[LAK on r²SCAN geometries] a-InGaZnO4 (cooling rate 270 K/ps), In atom (bonded to 6 O; 3.83 Å from the defect) at an O vacancy with one H 4.0 Å away (charge -1; as H on metal; the missing O was bonded to 2 In and 1 Ga; the metals nearest to the vacant site are Zn at 1.7 Å, In at 2.0 Å, In at 2.5 Å, Zn at 3.0 Å and Ga at 3.5 Å) (remark: such values missed their lab check, which had only other elements; a learned potential made the glass; it may ionize in a larger cell; metals trap two of the electrons, and in HSE06 such forms are almost never as stable as charge +1): ¹¹⁵In NQCC (C_Q) = 257 MHz